DFT (r2SCAN) gives tetragonal La-Mg compound La₄Mg in No. 87 a B0 of 29 GPa.
r2SCAN, for the best-conducting or the mean polarisation gives Nb8V in I4/mmm (remark: above a zero of ε1 at 3.89 eV that is too damped to count) an energy ħω_pl of the lowest plasma resonance (highest-conductivity or mean polarisation) of 10.70 eV.
DFT (r2SCAN) predicts that trigonal cesium scandium molybdenum oxide (CsScMo₂O₈) in No. 164 has a density of 3.47 g/cm³, an E_hull (compound itself excluded from the hull) of -27 meV per atom and a cohesion energy of 5.82 eV/atom.
DFT (r2SCAN) gives ScZrGe4 in Amm2 a B0 of 99 GPa.
AMSET without the carriers' screening of phonons (r2SCAN's bands fitted to HSE06's, with spin-orbit coupling) gives PN2H in P212121 a hole mobility at 600 K (AMSET) of 7 cm² V⁻¹ s⁻¹, a p-type PF_max (AMSET, 600 K) of 2.2 μW/(cm K²), an AMSET-predicted Seebeck coefficient α at nh = 10¹⁹ cm⁻³ and T = 600 K of 381 μV K⁻¹, a maximum p-type thermoelectric figure of merit at 600 K (assumed κL) of 0.13, a second-best-axis μp at 600 K computed with AMSET of 6 cm² V⁻¹ s⁻¹ and a 1/τ_POP (holes, pure crystal, 600 K) of 159.9 per ps.
DFT (r2SCAN) predicts that Ti5Al2CN2 in R-3m (remark: without scattering by electrons; metallic, and in good metals electrons carry most of the heat; the lattice part leaves out scattering by electrons, so may be too high) has a lattice thermal conductivity along the a axis at 300 K from the Boltzmann transport equation with r2SCAN of 33.51 W m⁻¹ K⁻¹, a component of the lattice thermal conductivity tensor along b at 300 K (DFT-r2SCAN, BTE) of 33.51 W m⁻¹ K⁻¹, a lattice thermal conductivity along the c axis at 300 K (BTE, r2SCAN) of 13.46 W m⁻¹ K⁻¹, a direction-averaged phonon thermal conductivity of the isotopically pure crystal at 300 K from the Boltzmann transport equation with r2SCAN of 28.61 W m⁻¹ K⁻¹ and a highest principal lattice thermal conductivity (LTC) at 300 K from an r2SCAN phonon BTE calculation of 33.51 W m⁻¹ K⁻¹.
Boltzmann equation in the hybrid HSE06, with Cu's mass set to 16 predicts that tetragonal strontium copper fluoride (SrCuF₄) in No. 140 (temperature: 300, mass of: Cu, mass: 16.0) (remark: without scattering by spins) has a direction-averaged lattice thermal conductivity κ_lat at 300 K from the HSE06 phonon BTE with one element's atomic mass altered of 3.77 W m⁻¹ K⁻¹, a κL along the highest-κL direction with one element's mass modified (BTE, HSE06, 300 K) of 3.85 W m⁻¹ K⁻¹, a phonon thermal conductivity κph in the lowest-κ direction at 300 K, from the Boltzmann equation with the HSE06 hybrid functional and a modified mass for one element of 3.62 W m⁻¹ K⁻¹, a κL,max/κL,min at 300 K (HSE06 phonon BTE, mass of one element altered) of 1.06, an average isotopically pure lattice thermal conductivity at 300 K (BTE, HSE06, atomic mass of one element changed) of 3.78 W m⁻¹ K⁻¹ and a HSE06 phonon BTE thermal conductivity in the a direction at 300 K with a modified mass for one atomic species of 3.85 W m⁻¹ K⁻¹.
DFT (r2SCAN) gives Ni3N in P6322 a phonon-limited resistivity along the most conductive direction at 300 K of 17.17 μΩ·cm.
Eliashberg theory (on r2SCAN's linear response, with PBEsol's spin-orbit correction) gives Pd2Au7 in P-31m a r2SCAN electronic specific heat coefficient γ, including any spin-orbit correction of 7.84 mJ/(mol K²), an anisotropic Eliashberg Tc (r2SCAN, with any spin-orbit correction) of 0.0 K, a dimensionless e-ph coupling constant of 0.13, a Tc (isotropic Migdal–Eliashberg) of 0.0 K, a r2SCAN λ⟨ω²⟩ with spin-orbit correction where applied of 20 meV² and an Allen-Dynes logarithmic average frequency ωln (r2SCAN, any SOC correction included) of 10.2 meV.
DFT (r2SCAN) predicts that LiMn3O6 in Cm has a maximum magnetic moment on an individual atom of 3.14 μB, a saturation magnetic polarisation Js of 0.00 T and a lowest energy among non-FM spin configurations, referenced to FM of -32 meV per magnetic atom.
Boltzmann equation in r2SCAN predicts that monoclinic In₂Si₂O₇ in No. 14 has a proportion of κL due to wave-like phonon tunnelling at 300 K (Boltzmann equation, r2SCAN) of 4.26 %, a κph anisotropy ratio (max/min, 300 K, r2SCAN-BTE) of 1.33, a smallest principal value of the lattice thermal conductivity tensor at 300 K from the Boltzmann transport equation with r²SCAN of 6.12 W m⁻¹ K⁻¹, a r2SCAN BTE mode-averaged phonon linewidth normalized by frequency at 300 K of 1.64 %, an average lattice thermal conductivity at 300 K from the Boltzmann transport equation with r2SCAN of 6.83 W m⁻¹ K⁻¹ and a direction-averaged κL (r2SCAN, 300 K, 20 nm grains) of 2.59 W m⁻¹ K⁻¹.
DFT (r2SCAN) gives Zr2O in P-3m1 a phonon-limited resistivity at 300 K along the most conductive direction (r2SCAN, with any spin-orbit correction) of 14.15 μΩ·cm.